Calculated properties

With DFT-r2SCAN, we obtain for Te3Y2 in Fddd a calculated band gap of 1.00 eV.
With DFT-r2SCAN, we obtain for Mg2CdTe2Se in Cmc21 a calculated band gap of 2.40 eV.
With B1WC, we obtain for Ba6S5Te in C2/m a calculated band gap of 2.74 eV.
With AM05, we obtain for FeRuScTi in F-43m a calculated band gap of 0.00 eV.
Calculations on AlHO3Sr2 in I4mm with DFT-HSE06 yield a calculated band gap of 5.26 eV.
Calculations on CoHfZn in Cmcm (ε_[100] = +0.75%, uniaxial) with DFT-HSE06 yield a calculated band gap of 0.00 eV.
With DFT-HSE06, we obtain for InLaSiZn2 in I4mm a calculated band gap of 0.00 eV.
With BEEF-vdW, we obtain for LiCuGa2Se4 in I-42m (+1% uniaxial strain along [100], other dimensions held) a calculated band gap of 0.40 eV.